DFT results

Compound & Symmetry & System & Method & Remark & Result \\
\hline
K3Nb(O2)4 & I-42m & holes & HSE06+SOC & The holes are so heavy that they may hop rather than move in bands, which the calculation assumes & S (600 K, doping 1e+18 cm⁻³) 796 μV K⁻¹; S (600 K, doping 1e+19 cm⁻³) 598 μV K⁻¹; S (600 K, doping 1e+20 cm⁻³) 399 μV K⁻¹; S (600 K, doping 1e+21 cm⁻³) 201 μV K⁻¹ \\
La4 O12 Zr3 & P-1 & valence-band holes & r2SCAN+SOC & The holes are so heavy that they may hop rather than move in bands, which the calculation assumes & S (600 K, doping 1e+18 cm⁻³) 814 μV K⁻¹; S (600 K, doping 1e+19 cm⁻³) 616 μV K⁻¹; S (600 K, doping 1e+20 cm⁻³) 417 μV K⁻¹; S (600 K, doping 1e+21 cm⁻³) 221 μV K⁻¹ \\
wadeite-type potassium tetrasilicate & - & valence-band holes & HSE06+SOC & - & S (600 K, doping 1e+18 cm⁻³) 763 μV K⁻¹; S (600 K, doping 1e+19 cm⁻³) 565 μV K⁻¹; S (600 K, doping 1e+20 cm⁻³) 367 μV K⁻¹; S (600 K, doping 1e+21 cm⁻³) 173 μV K⁻¹ \\
B1 La1 N2 & P-1 & free carriers (electrons) & r2SCAN+SOC & - & S (600 K, doping 1e+18 cm⁻³) -679 μV K⁻¹; S (600 K, doping 1e+19 cm⁻³) -480 μV K⁻¹; S (600 K, doping 1e+20 cm⁻³) -285 μV K⁻¹; S (600 K, doping 1e+21 cm⁻³) -103 μV K⁻¹ \\
zinc disulfate & P-1 & free carriers (electrons) & HSE06+SOC & - & S (600 K, doping 1e+18 cm⁻³) -505 μV K⁻¹; S (600 K, doping 1e+19 cm⁻³) -309 μV K⁻¹; S (600 K, doping 1e+20 cm⁻³) -133 μV K⁻¹ \\
S1 Se2 & P1 & valence-band holes & r2SCAN+SOC & The undoped crystal's own electrons and holes change the coefficient by 10 μV/K or more up to 10¹⁸ per cm³ at 900 K, and the second set's often at heavier doping and lower temperature too. Those values hang on the gap, and on giving electrons and holes the same relaxation time. r2SCAN usually makes a gap too narrow. HSE06 gives these bands a gap of 1.95 eV & S (600 K, doping 1e+18 cm⁻³) 733 μV K⁻¹; S (600 K, doping 1e+19 cm⁻³) 535 μV K⁻¹; S (600 K, doping 1e+20 cm⁻³) 339 μV K⁻¹; S (600 K, doping 1e+21 cm⁻³) 158 μV K⁻¹ \\
As2Te2S & R-3m & electrons & r2SCAN+SOC & The undoped crystal's own electrons and holes change the coefficient by 10 μV/K or more up to 10¹⁸ per cm³ at 600 K and up to 10¹⁹ at 900 K, and the second set's often at heavier doping and lower temperature too. Those values hang on the gap, and on giving electrons and holes the same relaxation time. r2SCAN usually makes a gap too narrow. HSE06 gives these bands a gap of 0.81 eV & S (600 K, doping 1e+18 cm⁻³) -444 μV K⁻¹; S (600 K, doping 1e+19 cm⁻³) -281 μV K⁻¹; S (600 K, doping 1e+20 cm⁻³) -159 μV K⁻¹; S (600 K, doping 1e+21 cm⁻³) -91 μV K⁻¹ \\
SrNb2O4 & Pbcm & electrons & HSE06+SOC & - & S (600 K, doping 1e+18 cm⁻³) -693 μV K⁻¹; S (600 K, doping 1e+19 cm⁻³) -495 μV K⁻¹; S (600 K, doping 1e+20 cm⁻³) -297 μV K⁻¹; S (600 K, doping 1e+21 cm⁻³) -104 μV K⁻¹ \\
MoSeS & P-6m2 & electrons & HSE06+SOC & - & S (600 K, doping 1e+18 cm⁻³) -581 μV K⁻¹; S (600 K, doping 1e+19 cm⁻³) -383 μV K⁻¹; S (600 K, doping 1e+20 cm⁻³) -186 μV K⁻¹; S (600 K, doping 1e+21 cm⁻³) -43 μV K⁻¹ \\
lithium amidoborane & Pbca & valence-band holes & HSE06+SOC & - & S (600 K, doping 1e+18 cm⁻³) 773 μV K⁻¹; S (600 K, doping 1e+19 cm⁻³) 575 μV K⁻¹; S (600 K, doping 1e+20 cm⁻³) 376 μV K⁻¹; S (600 K, doping 1e+21 cm⁻³) 179 μV K⁻¹ \\
BaMg2Sb2 & P-3m1 & holes & r2SCAN+SOC & The undoped crystal's own electrons and holes change the coefficient by 10 μV/K or more up to 10¹⁸ per cm³ at 900 K, and the second set's often at heavier doping and lower temperature too. Those values hang on the gap, and on giving electrons and holes the same relaxation time. r2SCAN usually makes a gap too narrow. HSE06 gives these bands a gap of 1.14 eV & S (600 K, doping 1e+18 cm⁻³) 537 μV K⁻¹; S (600 K, doping 1e+19 cm⁻³) 342 μV K⁻¹; S (600 K, doping 1e+20 cm⁻³) 165 μV K⁻¹; S (600 K, doping 1e+21 cm⁻³) 62 μV K⁻¹ \\
Cd1 Cs1 Se3 Y1 & Cmcm & valence-band holes & r2SCAN+SOC & - & S (600 K, doping 1e+18 cm⁻³) 616 μV K⁻¹; S (600 K, doping 1e+19 cm⁻³) 419 μV K⁻¹; S (600 K, doping 1e+20 cm⁻³) 232 μV K⁻¹; S (600 K, doping 1e+21 cm⁻³) 80 μV K⁻¹ \\
Ba2S3 & I41md & holes & r2SCAN+SOC & - & S (600 K, doping 1e+18 cm⁻³) 697 μV K⁻¹; S (600 K, doping 1e+19 cm⁻³) 498 μV K⁻¹; S (600 K, doping 1e+20 cm⁻³) 300 μV K⁻¹; S (600 K, doping 1e+21 cm⁻³) 106 μV K⁻¹ \\
chalcopyrite beryllium silicon nitride & - & valence-band holes & r2SCAN+SOC & - & S (600 K, doping 1e+18 cm⁻³) 795 μV K⁻¹; S (600 K, doping 1e+19 cm⁻³) 596 μV K⁻¹; S (600 K, doping 1e+20 cm⁻³) 399 μV K⁻¹; S (600 K, doping 1e+21 cm⁻³) 206 μV K⁻¹ \\
X1-lanthanum oxyorthosilicate & - & valence-band holes & r2SCAN+SOC & - & S (600 K, doping 1e+18 cm⁻³) 703 μV K⁻¹; S (600 K, doping 1e+19 cm⁻³) 505 μV K⁻¹; S (600 K, doping 1e+20 cm⁻³) 309 μV K⁻¹; S (600 K, doping 1e+21 cm⁻³) 128 μV K⁻¹ \\
platinum(II) sulfide & P4_2/m & free carriers (electrons) & r2SCAN+SOC & The undoped crystal's own electrons and holes change the coefficient by 10 μV/K or more up to 10¹⁹ per cm³ at 600 K and up to 10²⁰ at 900 K, and the second set's often at heavier doping and lower temperature too. Those values hang on the gap, and on giving electrons and holes the same relaxation time. r2SCAN usually makes a gap too narrow. HSE06 gives these bands a gap of 1.19 eV & S (600 K, doping 1e+18 cm⁻³) -149 μV K⁻¹; S (600 K, doping 1e+19 cm⁻³) -305 μV K⁻¹; S (600 K, doping 1e+20 cm⁻³) -171 μV K⁻¹; S (600 K, doping 1e+21 cm⁻³) -79 μV K⁻¹ \\
Al4 Cd1 P4 Se1 & R3m & valence-band holes & r2SCAN+SOC & - & S (600 K, doping 1e+18 cm⁻³) 565 μV K⁻¹; S (600 K, doping 1e+19 cm⁻³) 368 μV K⁻¹; S (600 K, doping 1e+20 cm⁻³) 188 μV K⁻¹; S (600 K, doping 1e+21 cm⁻³) 90 μV K⁻¹ \\
Ag2 Hg1 S1 Sn1 Te3 & Cm & valence-band holes & r2SCAN+SOC & The undoped crystal's own electrons and holes change the coefficient by 10 μV/K or more up to 10¹⁸ per cm³ at 300 K, up to 10¹⁹ at 600 K and up to 10²⁰ at 900 K, and the second set's often at heavier doping and lower temperature too. Those values, of which some even have their sign reversed, hang on the gap, and on giving electrons and holes the same relaxation time. r2SCAN usually makes a gap too narrow. HSE06 gives these bands a gap of 0.43 eV & S (600 K, doping 1e+18 cm⁻³) -87 μV K⁻¹; S (600 K, doping 1e+19 cm⁻³) 175 μV K⁻¹; S (600 K, doping 1e+20 cm⁻³) 209 μV K⁻¹; S (600 K, doping 1e+21 cm⁻³) 103 μV K⁻¹ \\
calcium pyroantimonate & Fd-3m & valence-band holes & HSE06+SOC & - & S (600 K, doping 1e+18 cm⁻³) 812 μV K⁻¹; S (600 K, doping 1e+19 cm⁻³) 614 μV K⁻¹; S (600 K, doping 1e+20 cm⁻³) 416 μV K⁻¹; S (600 K, doping 1e+21 cm⁻³) 219 μV K⁻¹ \\
Ag3 Ta1 Te4 & P-43m & free carriers (electrons) & HSE06+SOC & - & S (600 K, doping 1e+18 cm⁻³) -696 μV K⁻¹; S (600 K, doping 1e+19 cm⁻³) -498 μV K⁻¹; S (600 K, doping 1e+20 cm⁻³) -301 μV K⁻¹; S (600 K, doping 1e+21 cm⁻³) -112 μV K⁻¹ \\
In3(BF4)F2 & Cmcm & holes & r2SCAN+SOC & - & S (600 K, doping 1e+18 cm⁻³) 646 μV K⁻¹; S (600 K, doping 1e+19 cm⁻³) 448 μV K⁻¹; S (600 K, doping 1e+20 cm⁻³) 252 μV K⁻¹; S (600 K, doping 1e+21 cm⁻³) 84 μV K⁻¹ \\
stannite Cu2HgSnS4 & - & free carriers (electrons) & HSE06+SOC & - & S (600 K, doping 1e+18 cm⁻³) -317 μV K⁻¹; S (600 K, doping 1e+19 cm⁻³) -144 μV K⁻¹; S (600 K, doping 1e+20 cm⁻³) -50 μV K⁻¹ \\
O11 Te4 Y2 & C2/c & valence-band holes & r2SCAN+SOC & - & S (600 K, doping 1e+18 cm⁻³) 721 μV K⁻¹; S (600 K, doping 1e+19 cm⁻³) 523 μV K⁻¹; S (600 K, doping 1e+20 cm⁻³) 326 μV K⁻¹; S (600 K, doping 1e+21 cm⁻³) 140 μV K⁻¹ \\
BaCuScSe3 & Cmcm & holes & HSE06+SOC & - & S (600 K, doping 1e+18 cm⁻³) 531 μV K⁻¹; S (600 K, doping 1e+19 cm⁻³) 337 μV K⁻¹; S (600 K, doping 1e+20 cm⁻³) 172 μV K⁻¹; S (600 K, doping 1e+21 cm⁻³) 63 μV K⁻¹ \\
Au1 Hf1 In1 & F-43m & free carriers (electrons) & r2SCAN+SOC & The undoped crystal's own electrons and holes change the coefficient by 10 μV/K or more up to 10¹⁹ per cm³ at 600 K and up to 10²⁰ at 900 K, and the second set's often at heavier doping and lower temperature too. Those values hang on the gap, and on giving electrons and holes the same relaxation time. HSE06 gives these bands a gap of 0.51 eV & S (600 K, doping 1e+18 cm⁻³) -274 μV K⁻¹; S (600 K, doping 1e+19 cm⁻³) -374 μV K⁻¹; S (600 K, doping 1e+20 cm⁻³) -210 μV K⁻¹; S (600 K, doping 1e+21 cm⁻³) -71 μV K⁻¹ \\
bismuth selenite & P2_1/c & valence-band holes & r2SCAN+SOC & The holes are so heavy that they may hop rather than move in bands, which the calculation assumes & S (600 K, doping 1e+18 cm⁻³) 771 μV K⁻¹; S (600 K, doping 1e+19 cm⁻³) 573 μV K⁻¹; S (600 K, doping 1e+20 cm⁻³) 374 μV K⁻¹; S (600 K, doping 1e+21 cm⁻³) 176 μV K⁻¹ \\
TeSe2 & P-3m1 & holes & HSE06+SOC & - & S (600 K, doping 1e+18 cm⁻³) 23 μV K⁻¹; S (600 K, doping 1e+19 cm⁻³) 311 μV K⁻¹; S (600 K, doping 1e+20 cm⁻³) 274 μV K⁻¹; S (600 K, doping 1e+21 cm⁻³) 127 μV K⁻¹ \\
RbBrO3 & R3m & electrons & r2SCAN+SOC & - & S (600 K, doping 1e+18 cm⁻³) -589 μV K⁻¹; S (600 K, doping 1e+19 cm⁻³) -393 μV K⁻¹; S (600 K, doping 1e+20 cm⁻³) -213 μV K⁻¹; S (600 K, doping 1e+21 cm⁻³) -95 μV K⁻¹ \\
aluminum vanadate & P6_3mc & valence-band holes & r2SCAN+SOC & - & S (600 K, doping 1e+18 cm⁻³) 828 μV K⁻¹; S (600 K, doping 1e+19 cm⁻³) 630 μV K⁻¹; S (600 K, doping 1e+20 cm⁻³) 432 μV K⁻¹; S (600 K, doping 1e+21 cm⁻³) 234 μV K⁻¹ \\
Ag2SiS3 & Cmc21 & holes & HSE06+SOC & - & S (600 K, doping 1e+18 cm⁻³) 623 μV K⁻¹; S (600 K, doping 1e+19 cm⁻³) 425 μV K⁻¹; S (600 K, doping 1e+20 cm⁻³) 231 μV K⁻¹; S (600 K, doping 1e+21 cm⁻³) 85 μV K⁻¹ \\
Ag1 Ba1 Nb1 S4 & P2_1/m & free carriers (electrons) & r2SCAN+SOC & - & S (600 K, doping 1e+18 cm⁻³) -781 μV K⁻¹; S (600 K, doping 1e+19 cm⁻³) -582 μV K⁻¹; S (600 K, doping 1e+20 cm⁻³) -385 μV K⁻¹; S (600 K, doping 1e+21 cm⁻³) -191 μV K⁻¹ \\
Ba3 S8 V2 & R-3m & free carriers (electrons) & r2SCAN+SOC & The undoped crystal's own electrons and holes change the coefficient by 10 μV/K or more up to 10¹⁸ per cm³ at 900 K, and the second set's often at heavier doping and lower temperature too. Those values hang on the gap, and on giving electrons and holes the same relaxation time. r2SCAN usually makes a gap too narrow. HSE06 gives these bands a gap of 2.12 eV & S (600 K, doping 1e+18 cm⁻³) -743 μV K⁻¹; S (600 K, doping 1e+19 cm⁻³) -545 μV K⁻¹; S (600 K, doping 1e+20 cm⁻³) -346 μV K⁻¹; S (600 K, doping 1e+21 cm⁻³) -146 μV K⁻¹ \\